Calculated properties

crystal  space group  case  method  remark  result
TaMoTe₄  P6̄m2, No. 187  point defect V_Te (q = 0) (next to 3 Ta), 24-atom cell, μ_i = μ_i(pure element)  r²SCAN+rVV10  doubtful: it includes the strain energy of another functional's geometry  defect formation enthalpy ΔH_f 2.48 eV
half-Heusler MgPtSb  F4̄3m, No. 216  point defect V_Mg (q = 0), 24-atom host supercell  DFT-PBE  -  average displacement of first-nearest-neighbor atoms away from the defect site 0.055 Å; max. displacement of host atoms 0.055 Å